Calculated properties

## K2O26PdS8 (P-1, triclinic), (010) facet, outermost layer O, subsurface O and O
DFT (r2SCAN) results
direction-averaged surface stress (tensile positive): 0.0 N/m

## La6Bi2Sb3Se (C2/m), (11-2) surface, ending in La6Bi2Sb3Se over La6Bi2Sb3Se
r2SCAN+rVV10 results
direction-averaged surface stress (tensile positive): 0.9 N/m